Computed values

Within PBEsol, ordered Ga0.75Al0.25P0.75As0.25 in R3m, no. 160 (-1.5% biaxial strain in the (11-20) plane) is found to have a strain normal to the (11-20) plane of 0.916 %.